{"formula": "CaMg₅ZnCu", "sg": "#5", "xc": "GGA-PBEsol", "volume [Å³/atom]": 22}
{"formula": "Pb2SeTe", "sg": "P-3m1", "xc": "PET-OMAD-S (machine-learned potential)", "formation energy [eV/atom]": -0.3}
{"formula": "Mn₂IrRh₂PtAl₂", "sg": "#82", "xc": "HSE", "remark": "doubtful: it includes the strain energy of another functional's geometry", "formation energy [eV/atom]": -1.0}
{"formula": "TiSn2Pt2Se10", "sg": "P3m1", "xc": "r²SCAN+rVV10", "lattice constant a [Å]": 3.742, "lattice constant c [Å]": 29.05, "density [g/cm³]": 6.907, "mean distance to the nearest neighbour [Å]": 2.603, "shortest distance from Sn to its first shell of neighbours [Å]": 2.690, "longest distance from Sn to its first shell of neighbours [Å]": 2.696}
{"formula": "PtCoNi₂B₄", "sg": "#6", "xc": "LDA", "density of states within about 0.2 eV of the Fermi level [states/eV per atom]": 0.507}
{"formula": "LiHfCoGe", "sg": "#216", "xc": "r²SCAN", "mean electron effective mass [m_e]": 1.16}
{"formula": "BiS₂", "sg": "#12", "case": "under 4 GPa", "xc": "GGA-PBEsol", "mean electron effective mass [m_e]": 0.29}
{"formula": "CoRu₂Sb", "sg": "#225", "xc": "r²SCAN+SOC", "net magnetic moment [μB/atom]": 0.6}
{"formula": "AgTiSnS4", "sg": "Imma", "case": "+2% uniaxial strain along [001], other dimensions held", "xc": "r²SCAN", "density of states within about 0.4 eV of the Fermi level [states/eV per atom]": 0.303, "energy relative to the unstrained cell [meV/atom]": 2.581, "uniaxial stress, positive in tension [GPa]": 2.079}
{"formula": "Zn₂AlNS₂", "sg": "#36", "xc": "r²SCAN", "mean electron effective mass [m_e]": 0.23}
{"formula": "U₂Nb", "sg": "#191", "xc": "r²SCAN", "volume [Å³/atom]": 19}
{"formula": "C₇H₇BrN₂S", "sg": "#2", "case": "under 2 GPa", "xc": "HSE06+D3", "calculated smallest direct gap [eV]": 4.371, "hole mass (harmonic mean over directions) [m_e]": 2.130}